Simulation summary

Task: estimate the r2SCAN+rVV10 result for orthorhombic MgPtIn(101) (Pnma, no. 62).
Answer: work function Φ 3.91 eV

Q: What does r2SCAN give for zincblende MgS?
A: The ε_∞ (r2SCAN) is 3.76.
Measurements on MgS (rock-salt, Fm-3m) find an electronic permittivity of 5.11.

Task: estimate the r2SCAN result for tetragonal NiCdIn4(102) (I4/mcm, no. 140) (ISPIN = 1).
Answer: E_surf 0.59 J m⁻²

Q: What does r2SCAN give for rhombohedral Sr3Al2O6(02-21) (R32, no. 155)?
A: The E_surf is 1.19 J m⁻².

Q: What does PBEsol give for orthorhombic Ca2Ir2Zn (Immm, no. 71)?
A: The mass per unit volume is 8.80 g/cc, the decomposition energy ΔE_d (compound minus competing phases) is 48 meV atom⁻¹ and the DOS at the Fermi level is 0.76 per eV per atom.

Task: estimate the r2SCAN result for trigonal Sr5Ta4O15 (P-3m1, no. 164).
Answer: ε_∞ (r2SCAN) 4.22

Q: What does r2SCAN+rVV10 give for the F interstitial in trigonal Cd5Te4Se (P3m1, no. 156)?
A: The ΔV on adding one F atom is -3.8 Å3 and the Δμ_tot of the cell upon incorporation of a single F atom is 0.00 Bohr magnetons.

Q: What does HSE06 give for Cu3Hg2Ga3Te8 (P-4)?
A: The theoretical bandgap is 0.87 eV.

Task: estimate the r2SCAN result for hexagonal LuGaO3 (P63cm, no. 185).
Answer: theoretical bandgap 3.33 eV

Q: What does HSE06 give for tetragonal Pb2HfTiO6 (I4mm, no. 107)?
A: The theoretical E_g (direct) is 3.89 eV, the theoretical band gap including spin-orbit coupling is 3.12 eV, the mass per unit volume is 9.15 g/cc and the decomposition energy ΔE_d (compound minus competing phases) is 40 meV atom⁻¹.

Q: What does vdW-DF-cx give for trigonal Bi2In2Te5 (P-3m1, no. 164)?
A: The area-normalized exfoliation energy is 26.2 meV Å⁻², the monolayer ionization potential is 4.975 eV, the total magnetic moment per area of an isolated single layer is 0 μB per nm², the theoretical band gap shift of the free-standing single layer relative to the bulk is 0.00 eV and the vacuum level offset ΔE_vac between the two sides of an isolated layer is 0.00 eV.

Q: What does r2SCAN give for Chevrel phase InMo6S8(11-20)?
A: The work function Φ is 5.32 eV.

Q: What does RPBE give for orthorhombic ZrTiSi2(120) (Pmn21, no. 31) (slab: large)?
A: The RPBE ΔE_ads(*O) is -1.29 eV.

Q: What does derived from a search for surface states (r2SCAN+rVV10) give for monoclinic TlBSe3 (Cc, no. 9)?
A: The bulk bandgap retention at the surface with a semilocal functional is 100 %.

Task: estimate the r2SCAN result for orthorhombic Y2FeGe4 (Amm2, no. 38).
Answer: bulk elastic modulus 82 GPa

Q: What does r2SCAN give for rhombohedral Sr2Mg7(01-12) (R-3m, no. 166)?
A: The E_surf is 0.66 J m⁻².

Q: What does r2SCAN+rVV10 give for orthorhombic K2ZnCl4 (Pnma, no. 62)?
A: The heat of formation is -1.96 eV/atom.

Task: estimate the HSE06 result for Ca16N8TeF7 (P-1) (remark: the magnetic order is undecided).
Answer: magnetization M 0.03 Bohr magnetons per atom

Task: estimate the PBEsol, at the ground state's structure result for orthorhombic NaGdGeO4 (Pnma, no. 62).
Answer: estimated energy separation from the Ce³⁺ 5d state to the conduction band minimum -0.24 eV

Q: What does r2SCAN give for orthorhombic ZrTaSi (Pnma, no. 62)?
A: The mass per unit volume is 9.27 g/cc, the decomposition energy ΔE_d (compound minus competing phases) is -44 meV atom⁻¹, the cohesion energy is 6.89 eV/atom and the DOS at the Fermi level is 0.53 per eV per atom.

Q: What does r2SCAN give for monoclinic SiO2 (Cm, no. 8)?
A: The magnetization M is 0.00 Bohr magnetons per atom.

Q: What does r2SCAN+U give for triclinic Na3CoO3 (P-1, no. 2)?
A: The modulus of elasticity in shear is 29 GPa and the Young's modulus (Y) is 74 GPa.

Q: What does r2SCAN give for the P interstitial in hexagonal CoCN2 (P63/mmc, no. 194)?
A: The P–host binding energy for a single guest atom is -3.85 eV, the ΔV on adding one P atom is 21.3 Å3 and the Δμ_tot of the cell upon incorporation of a single P atom is 1 Bohr magnetons.

Q: What does r2SCAN give for monoclinic Fe2Ni8Ge(112) (C2/m, no. 12)?
A: The work function Φ is 4.92 eV.